Simulation summary

Crystal & Case & Method & Remark & Result \\
\hline
clean TiN (100) facet & reaction TiCl4 → TiCl3* + Cl* at a full inhibitor layer of acetylacetone (enol) (bound by Hacac → C5H7O2* + ½ H2; 3.4 per nm²), less one molecule per cell,, 10 Pa gas pressure, 1.78 nm² cell & transition-state theory on r2SCAN+rVV10 & not checked against measurements; from a constrained structure, not a true saddle; the adsorbed precursor is ionized, so this holds only at about one per cell; the rate leaves out the wait in a deeper state, so may be far too fast; the top may be a constrained point on the way into the layer; with estimated vibrations & log₁₀ of the net reaction rate per surface site (s⁻¹) at 150 °C, side reactions ignored 4.3; log₁₀ of the net reaction rate per surface site (s⁻¹) at 250 °C, side reactions ignored 4.2; log₁₀ of the net reaction rate per surface site (s⁻¹) at 350 °C, side reactions ignored 4.2 \\
a-HfO₂ (6.7 OH/nm²) & reaction Hf(NMe2)4 → HfC8H24N4(H)* (in which the surface's O-H bond parts, with what it took from the surface in brackets; Hf(NMe2)4 = tetrakis(dimethylamido)hafnium) at a full inhibitor layer of (dimethylamino)trimethylsilane (bound by SiMe3(NMe2) + H* → SiC3H9* + C2H7N; 2.5 per nm²), 10 Pa gas pressure, 1.19 nm² cell & transition-state theory on rev-vdW-DF2//r2SCAN+rVV10 & not checked against measurements; a product has no bond to the surface, and might desorb; one patch of a glass that a learned potential made; the product can fall back, so it assumes a further step that takes 1 s; with estimated vibrations & log₁₀ of the net reaction rate per surface site (s⁻¹) at 150 °C, side reactions ignored -16.1; log₁₀ of the net reaction rate per surface site (s⁻¹) at 250 °C, side reactions ignored -17.0; log₁₀ of the net reaction rate per surface site (s⁻¹) at 350 °C, side reactions ignored -17.6 \\
Ru(0001) (clean surface) & reaction Ru(C6H6)(chd) → C12H13Ru* + H* (by C-H scission; Ru(C6H6)(chd) = (benzene)(1,3-cyclohexadiene)ruthenium) at a full inhibitor layer of butanethiol (bound by BuSH → C4H9S* + ½ H2; 5.7 per nm²), less one molecule per cell,, 10 Pa gas pressure, 1.57 nm² cell & transition-state theory on r2SCAN+rVV10 & not checked against measurements; an unconfirmed saddle; assumes that the H is carried off; with estimated vibrations & log₁₀ of the net reaction rate per surface site (s⁻¹) at 150 °C, side reactions ignored -8.6; log₁₀ of the net reaction rate per surface site (s⁻¹) at 250 °C, side reactions ignored -7.2; log₁₀ of the net reaction rate per surface site (s⁻¹) at 350 °C, side reactions ignored -6.2 \\
amorphous Si3N4 with 4.3 NH2 and 4.3 NH per nm² & reaction N-H* + Ru(C6H6)(chd) → N-Ru(C6H6)(chd·H)* (Ru(C6H6)(chd) = (benzene)(1,3-cyclohexadiene)ruthenium) at a full inhibitor layer of acetylacetone (enol) (bound by Hacac + NH2* → C5H7O2* + NH3; 3.4 per nm²), 1.16 nm² cell, gas at 10 Pa & transition-state theory on HSE06-D3(BJ)//r2SCAN+rVV10 & not checked against measurements; from a constrained structure, not a true saddle; its edge-sharing tetrahedra may be unusually reactive; one patch of a glass that a learned potential made; the final products' energy is unknown; the slab has a lower form; with estimated vibrations & log₁₀ of the net reaction rate per surface site (s⁻¹) at 150 °C, side reactions ignored -69.5; log₁₀ of the net reaction rate per surface site (s⁻¹) at 250 °C, side reactions ignored -56.4; log₁₀ of the net reaction rate per surface site (s⁻¹) at 350 °C, side reactions ignored -47.4 \\
α-cristobalite SiO2(101) with 4.9 single silanols per nm² & reaction O-H* + MoCl5 → O-MoCl4* + HCl, 1.63 nm² cell, gas at 10 Pa & transition-state theory on optB88-vdW//r2SCAN+rVV10 & r2SCAN+rVV10 missed its lab check on sticking probabilities; a higher saddle may lie on the way; includes a surface proton's move & log₁₀ of the net reaction rate per surface site (s⁻¹) at 150 °C, side reactions ignored 4.2; log₁₀ of the net reaction rate per surface site (s⁻¹) at 250 °C, side reactions ignored 4.1; log₁₀ of the net reaction rate per surface site (s⁻¹) at 350 °C, side reactions ignored 4.1; log₁₀ of the net reaction rate per surface site (s⁻¹) at 450 °C, side reactions ignored 4.1 \\
a-TiO₂ (4.1 OH/nm²) & reaction C3H9OSi* + H2O → C3H10OSi + OH* at a full inhibitor layer of (dimethylamino)trimethylsilane (bound by SiMe3(NMe2) + H* → SiC3H9* + C2H7N; 3.4 per nm²), 10 Pa gas pressure, 1.46 nm² cell & transition-state theory on rev-vdW-DF2//r2SCAN+rVV10 & r2SCAN+rVV10 missed its lab check on layers' densities and losses; one patch of a glass that a learned potential made & log₁₀ of the net reaction rate per surface site (s⁻¹) at 150 °C, side reactions ignored -3.6; log₁₀ of the net reaction rate per surface site (s⁻¹) at 250 °C, side reactions ignored -2.7; log₁₀ of the net reaction rate per surface site (s⁻¹) at 350 °C, side reactions ignored -2.2; log₁₀ of the net reaction rate per surface site (s⁻¹) at 450 °C, side reactions ignored -1.7 \\
W(110) (clean surface) & reaction Hf(OiPr)4 → C12H27HfO4* + H* (by C-H scission; Hf(OiPr)4 = tetraisopropoxohafnium) at a full inhibitor layer of bis(dimethylamino)dimethylsilane (bound by SiMe2(NMe2)2 → SiC4H12N* + C2H6N*; 1.3 per nm²), 10 Pa gas pressure, 1.48 nm² cell & transition-state theory on r2SCAN+rVV10 & not checked against measurements; an unconfirmed saddle; assumes that the H is carried off; the inhibitors move aside, over an unknown barrier; with estimated vibrations & log₁₀ of the net reaction rate per surface site (s⁻¹) at 150 °C, side reactions ignored -10.0; log₁₀ of the net reaction rate per surface site (s⁻¹) at 250 °C, side reactions ignored -9.3; log₁₀ of the net reaction rate per surface site (s⁻¹) at 350 °C, side reactions ignored -8.8 \\
Mo(110) (clean surface) & reaction SiMe2(nOct)(NMe2) → SiMe2(nOct)* + NMe2* (SiMe2(nOct)(NMe2) = (dimethylamino)dimethyl(octyl)silane), 10 Pa gas pressure, 1.54 nm² cell & transition-state theory on r2SCAN+rVV10 & this method missed its lab check on sticking probabilities; crowded by its periodic images; the product can fall back, so it assumes a further step that takes 1 s; with estimated vibrations & log₁₀ of the net reaction rate per surface site (s⁻¹) at 150 °C, side reactions ignored 4.2; log₁₀ of the net reaction rate per surface site (s⁻¹) at 250 °C, side reactions ignored 4.1; log₁₀ of the net reaction rate per surface site (s⁻¹) at 350 °C, side reactions ignored 3.5; log₁₀ of the net reaction rate per surface site (s⁻¹) at 450 °C, side reactions ignored 1.3 \\
Cu2O(100) with 5.6 bridging OH per nm² (a model of copper's native oxide) & reaction Ru(EtCp)(NC4H4) → C11H12NRu* + H* (by C-H scission; Ru(EtCp)(NC4H4) = (ethylcyclopentadienyl)(pyrrolyl)ruthenium), 1.43 nm² cell, gas at 10 Pa & transition-state theory on r2SCAN+rVV10 & this method missed its lab check on sticking probabilities; a by-product's leaving isn't counted; the product can fall back, so it assumes a further step that takes 1 s; with estimated vibrations & log₁₀ of the net reaction rate per surface site (s⁻¹) at 150 °C, side reactions ignored -7.7; log₁₀ of the net reaction rate per surface site (s⁻¹) at 250 °C, side reactions ignored -9.0; log₁₀ of the net reaction rate per surface site (s⁻¹) at 350 °C, side reactions ignored -9.8; log₁₀ of the net reaction rate per surface site (s⁻¹) at 450 °C, side reactions ignored -10.5 \\
amorphous Al2O3 with 7.2 OH per nm² & reaction O-H* + Mo(PhEt)2 → O-Mo(PhEt)(PhEt·H)* (Mo(PhEt)2 = bis(ethylbenzene)molybdenum), 2.22 nm² cell, gas at 10 Pa & transition-state theory on HSE06-D3(BJ)//r2SCAN+rVV10 & r2SCAN+rVV10 missed its lab check on sticking probabilities; a lower path may exist; one patch of a glass that a learned potential made; other bonds change too; the product can fall back, so it assumes a further step that takes 1 s; the slab has a lower form & log₁₀ of the net reaction rate per surface site (s⁻¹) at 150 °C, side reactions ignored -6.7; log₁₀ of the net reaction rate per surface site (s⁻¹) at 250 °C, side reactions ignored -8.0; log₁₀ of the net reaction rate per surface site (s⁻¹) at 350 °C, side reactions ignored -9.3; log₁₀ of the net reaction rate per surface site (s⁻¹) at 450 °C, side reactions ignored -10.2 \\
amorphous MoO₃ slab with a surface OH density of 4.1 per nm², modeling the native oxide on molybdenum & reaction O-H* + HfI4 → O-HfI3* + HI, 10 Pa gas pressure, 1.46 nm² cell & transition-state theory on rev-vdW-DF2//r2SCAN+rVV10 & this method missed its lab check on sticking probabilities; a structure isn't fully relaxed; includes a rearrangement of the surface; one patch of a glass that a learned potential made & log₁₀ of the net reaction rate per surface site (s⁻¹) at 150 °C, side reactions ignored 4.0; log₁₀ of the net reaction rate per surface site (s⁻¹) at 250 °C, side reactions ignored 3.9; log₁₀ of the net reaction rate per surface site (s⁻¹) at 350 °C, side reactions ignored 3.8; log₁₀ of the net reaction rate per surface site (s⁻¹) at 450 °C, side reactions ignored 3.5 \\
Cu(111) (clean surface) & reaction [C2H3O2]* + MoCl5 → Cl* + [C2H3O2]MoCl4* at a full inhibitor layer of acetic acid (bound by AcOH → C2H3O2* + ½ H2; 6.7 per nm²), 10 Pa gas pressure, 1.48 nm² cell & transition-state theory on r2SCAN+rVV10 & not checked against measurements; a higher saddle may lie on the way; an unconfirmed saddle; the adsorbed precursor is ionized, so this holds only at about one per cell; the product can fall back, so it assumes a further step that takes 1 s; with estimated vibrations & log₁₀ of the net reaction rate per surface site (s⁻¹) at 250 °C, side reactions ignored -2.6; log₁₀ of the net reaction rate per surface site (s⁻¹) at 400 °C, side reactions ignored -5.0; log₁₀ of the net reaction rate per surface site (s⁻¹) at 550 °C, side reactions ignored -6.5 \\
4H-SiC(0001), with one OH on each top Si atom & reaction O-H* + MoO2Cl2 → O-MoOCl2(OH)*, 0.98 nm² cell, gas at 10 Pa & transition-state theory on optB88-vdW//r2SCAN+rVV10 & r2SCAN+rVV10 missed its lab check on sticking probabilities; a higher saddle may lie on the way; a lower path may exist; an unconfirmed saddle; on the hexagonally stacked one of this polytype's two terraces; the product can fall back, so it assumes a further step that takes 1 s; with estimated vibrations & log₁₀ of the net reaction rate per surface site (s⁻¹) at 150 °C, side reactions ignored -14.4; log₁₀ of the net reaction rate per surface site (s⁻¹) at 250 °C, side reactions ignored -13.2; log₁₀ of the net reaction rate per surface site (s⁻¹) at 350 °C, side reactions ignored -13.5; log₁₀ of the net reaction rate per surface site (s⁻¹) at 450 °C, side reactions ignored -13.8 \\
a-Ta₂O₅ (4.7 OH/nm²) & reaction C5H7O2* + H* → Hacac at a full inhibitor layer of acetylacetone (enol) (bound by Hacac + OH* → C5H7O2* + H2O; 3.1 per nm²), 1.27 nm² supercell & transition-state theory on r2SCAN+rVV10 & this method missed its lab check on layers' densities and losses; a higher saddle may lie on the way; one patch of a glass that a learned potential made; other bonds change too; the loss may only thin the layer; the slab has a lower form & log₁₀ of the net reaction rate per surface site (s⁻¹) at 150 °C, side reactions ignored -0.5; log₁₀ of the net reaction rate per surface site (s⁻¹) at 250 °C, side reactions ignored 2.2; log₁₀ of the net reaction rate per surface site (s⁻¹) at 350 °C, side reactions ignored 4.1; log₁₀ of the net reaction rate per surface site (s⁻¹) at 450 °C, side reactions ignored 5.4 \\